DFT results

formula & space group & functional & elastic constant (C11) [GPa] & elastic constant (C12) [GPa] & elastic constant (C13) [GPa] & elastic constant (C22) [GPa] & elastic constant (C23) [GPa] & elastic constant (C33) [GPa] \\
\hline
CuMgPdO$_{4}$ & Imma, No. 74 & DFT (r2SCAN) & 249 & 89.4 & 128 & 275 & 131 & 195 \\